DFT results

We ran transition-state theory on r2SCAN+rVV10 on the reaction O-H* + O-NbCl4* → (O)2NbCl3* + HCl (later ligand exchange; following O-H* + NbCl5 → O-NbCl4* + HCl; the grafted Nb is bonded to one O and one OH of the surface) on a-SiO2 surface, OH coverage 4.1 nm⁻² (lateral cell area of 1.45 nm²) (remark: this method missed its lab check on barriers; a higher saddle may lie on the way; one patch of a glass that a learned potential made; the products lie above the transition state) and found that its log10 of the rate constant of crossing the barrier in s⁻¹ (100 °C) is 5.9, its log10 of the rate constant of crossing the barrier in s⁻¹ (200 °C) is 7.2, its log10 of the rate constant of crossing the barrier in s⁻¹ (300 °C) is 8.1 and its log10 of the rate constant of crossing the barrier in s⁻¹ (400 °C) is 8.7.